Simulation summary

Si-Si bond cleavage in Si(OH)F2-SiH3 (a cluster model of silicon) by HF2⁻ in aqueous solution (associative attack at 1 molar etchant, with 3 more water molecules included explicitly) was studied in r²SCAN-D4/SMD//B3LYP-D4 (remark: this method missed its lab check; in ωB97M-V/SMD it lies below a neighboring minimum, so is no barrier from that side), where its ΔG(TS4) vs. separated reactants (H transfer, 25 °C) equals 13.8 kJ/mol and its free energy at 25 °C of the 5th transition state, with 2 H transfers, taking the separated reactants as zero equals 10.4 kJ/mol. Within r2SCAN, a Zn atom (bonded to 5 O; 3.29 Å from the defect) at an O vacancy (charge 0; the missing O was bonded to 1 In, 1 Ga and 2 Zn; nearest metals Ga at 1.6 Å, Zn at 1.7 Å, In at 2.4 Å, Zn at 2.6 Å and Zn at 3.3 Å) in amorphous 1:1:4 indium-gallium-zinc oxide (remark: not checked against measurements; a learned potential made the glass; with the core hole its sign may differ) is found to have an initial-state Zn 1s core-level shift (CLS) from the mean Zn binding energy in the defect-free film of -0.02 eV and a defect-induced initial-state shift in the Zn 1s binding energy of the same atom of 0.10 eV. ZrCp(NMe2)3 adsorbed on amorphous SiO2 with 4.1 OH per nm² (coverage 0.69 per nm², intact) was studied in r²SCAN+rVV10 (remark: one small patch, and a learned potential made the glass; the surface is metastable, as it has a lower form; at best metastable, as a reacted form is lower in r2SCAN+rVV10), where its surface deformation energy equals 0.43 eV, its ΔE_def of the adsorbate equals 0.28 eV, its interaction energy between the distorted adsorbate and distorted surface equals -2.08 eV and its dispersion component of the adsorption energy from the nonlocal correlation functional equals -0.60 eV. C14 LaOs2 (after r2SCAN structural relaxation) was studied in r²SCAN + Boltzmann transport with a constant relaxation time (remark: this method missed its lab check on Hall coefficients for a constant mean free path; a component's sign depends on the scattering that is assumed), where its initial slope dρ_H/dB of the ordinary Hall resistivity for B ∥ a at 295 K (negative if electron-like) equals 0.834 ×10⁻¹⁰ m³/C, its low-field ordinary R_H (295 K, H ∥ c) equals -3.18 ×10⁻¹⁰ m³/C and its ordinary Hall coefficient R_0 in the weak-field limit at 295 K, averaged over directions (negative for electron-like carriers) equals -0.505 ×10⁻¹⁰ m³/C. The reaction [C2H5O]* + Hf(NEtMe)4 → NEtMe* + [C2H5O]Hf(NEtMe)3 (Hf(NEtMe)4 = tetrakis(ethylmethylamido)hafnium) at a full inhibitor layer of ethanol (bound by EtOH → C2H5O* + ½ H2; 5.7 per nm²) on clean Ru(0001) surface (1.57 nm² supercell, gas pressure 10 Pa) was studied in transition-state theory on r²SCAN+rVV10 (remark: not checked against measurements; an unconfirmed saddle; the separated products may be too high; with estimated vibrations), where its log10(r_net / s⁻¹) per site at 150 °C, competing reactions neglected equals -23.4, its log10(r_net / s⁻¹) per site at 250 °C, competing reactions neglected equals -20.2 and its log10(r_net / s⁻¹) per site at 350 °C, competing reactions neglected equals -18.1. Within rev-vdW-DF2, solid Sn(C5H10NS2)2(tBu)2 (C5H10NS2 has SMILES CC(C)N(C)C(=S)[S-]) (molecular crystal, space group P2/c, 2 formula units per primitive cell) (remark: this method missed its lab check on differences between like compounds; this functional's sublimation energies depend on the pseudopotentials) is found to have an electronic energy change on sublimation (no vibrational terms) of 171.6 kJ/mol, a Δ_subH at 298 K (approximated by static Δ_subE − 2RT) of 166.7 kJ/mol, a ΔE (crystal → unrelaxed gas-phase molecules) of 184.9 kJ/mol and an intramolecular energy change on going from the crystal conformation to the relaxed gas-phase conformation of -13.2 kJ/mol. Within r²SCAN + defect scattering theory, a substitutional Fe impurity in cubic aluminium (Al) (space group Fm-3m, no. 225) (remark: it's magnetic in only some functionals) is found to have a specific residual resistivity (dilute limit) of 4.67 μΩ cm per at.%. Within r²SCAN+rVV10, an unsupported 5-cation-layer (111) slab cleaved from ferroelectric o-ZrO2 (Pca21) (polar axis ∥ c, 1×2 cell (92 Å²), OH⁻ adsorption on the (+) face and H⁺ adsorption on the (−) face, 3 each per cell) (remark: not checked against measurements) is found to have a relative change in interlayer spacing from the bulk value for cation layers 1 and 2 (layer 1 at the positive face of the polarisation) of -1.0 %, a relative change in interlayer spacing from the bulk value for cation layers 2 and 3 (layer 1 at the positive face of the polarisation) of -1.2 %, a relative change in interlayer spacing from the bulk value for cation layers 3 and 4 (layer 1 at the positive face of the polarisation) of -0.4 % and a relative change in interlayer spacing from the bulk value for cation layers 4 and 5 (layer 1 at the positive face of the polarisation) of -0.4 %. Within PBE0-D3(BJ)//ωB97X-D3(BJ), the gas-phase dissociative electron attachment e⁻ + AlCpCl → AlCl + Cp⁻ (remark: not checked against measurements) is found to have a thermochemical threshold at 0 K of 0.01 eV. gaseous cyclo[C(CH(CH3)2)CH2CH2CH(CH3)CH2CH] (10 Pa partial pressure, N2 buffer gas at 100 Pa) was studied in unimolecular rate theory on r²SCAN-D4//PBE0-D3(BJ) (remark: the same calculation in ωB97M-V missed its lab check on main-group rates; faster routes may be missing), where its log10(k_max / s⁻¹) for total one-step unimolecular decomposition at 100 °C, with k_max an upper bound equals -18.0, its log10(k_max / s⁻¹) for total one-step unimolecular decomposition at 200 °C, with k_max an upper bound equals -10.1, its log10(k_max / s⁻¹) for total one-step unimolecular decomposition at 300 °C, with k_max an upper bound equals -4.9, its log10(k_max / s⁻¹) for total one-step unimolecular decomposition at 400 °C, with k_max an upper bound equals -1.3 and its minimum possible temperature for the overall single-step unimolecular decomposition rate to reach 0.01 s⁻¹ equals 380 °C. Within HSE06-D3//r²SCAN+rVV10, Hf(NMe2)4 adsorbed on hydroxylated hexagonal La2O3(0001), with 10.0 OH per nm² (adsorbed without dissociation, 0.83/nm²) (remark: not checked against measurements; one of several forms of this termination; the surface is metastable, as it has a lower form) is found to have an E_ads (negative for stable adsorption) of -2.35 eV. An O atom (bonded to 1 Al at 1.76 Å and 3 Hf at 1.98 to 2.77 Å; 2.2 Å from the defect's centre; 0.3 Å into the amorphous HfO2 from the interface) at an O vacancy (charge 0; 0.5 Å into the amorphous Al2O3 from the interface) in a stack of amorphous HfO2 on amorphous Al2O3 was studied in r²SCAN ΔSCF on HSE06 geometries (remark: atoms' shifts narrowly missed their lab check; one small model of the interface), where its O 1s core-level shift with respect to the mean binding energy in the interior of a-HfO2 without the defect equals 0.57 eV. Within scalar-relativistic LDA, an isolated pair of neutral B and I atoms (lowest electronic state found, relative to the separate atoms) (remark: not checked against measurements) is found to have a pair interaction energy at an interatomic distance of 1.8 Å of -3.572 eV and a pair interaction energy at an interatomic distance of 2 Å of -4.498 eV. Within r²SCAN+rVV10, initially bare Ag(100), after adsorbing 6.0 Br per nm² (1.33 nm² cell) is found to have a mean Bader charge per added bromine atom bonded to 4 Ag of -0.42 e and an average Br–Ag distance for added Br with 4 bonded Ag neighbours of 2.796 Å. Within r²SCAN+rVV10, wurtzite Al0.67Sc0.33N containing 2.08 at.% gadolinium relative to total cations (zero stress, one Al31Sc16GdN48 SQS supercell, best unconstrained minimum-energy path found for switching 48 f.u.) (remark: not checked against measurements) is found to have a ferroelectric switching barrier of 66.3 meV per formula unit. LaIr3 (space group R-3m) (r2SCAN structure) was studied in r²SCAN + spin-orbit coupling, where its average carrier speed at the Fermi level equals 2.17 ×10⁵ m/s.